Computed values

formula	symmetry	functional	result
C2H12N6O6S2Zn	Fdd2	r2SCAN+rVV10	⟨q_Bader⟩(Zn) 1.37 e; ⟨q_Bader⟩(C) 1.85 e; ⟨q_Bader⟩(O) -1.37 e; ⟨q_Bader⟩(N) -1.33 e; ⟨q_Bader⟩(H) 0.49 e; ⟨q_Bader⟩(S) 2.59 e
SrSc2Pd3	P4/mmm	r²SCAN	⟨q_Bader⟩(Sr) 1.24 e; ⟨q_Bader⟩(Sc) 1.60 e; ⟨q_Bader⟩(Pd) -1.48 e
Cs2SnAs2O6	P-3m1	r²SCAN	⟨q_Bader⟩(Cs) 0.86 e; ⟨q_Bader⟩(Sn) 2.55 e; ⟨q_Bader⟩(As) 1.69 e; ⟨q_Bader⟩(O) -1.27 e
MnPuI6	P-31m	r2SCAN+U+rVV10	⟨q_Bader⟩(Mn) 1.19 e; ⟨q_Bader⟩(Pu) 1.81 e; ⟨q_Bader⟩(I) -0.50 e